Calculated properties

When TlSeH [Cmc2<sub>1</sub>] is calculated with r²SCAN, the volume is 25.0 Å^3/atom.